Computed values

formula	symmetry	theory	calculated smallest valence-to-conduction band separation at the same k-point [eV]
antifluorite K2PtCl6	Fm-3m, #225	DFT-HSE06	3.06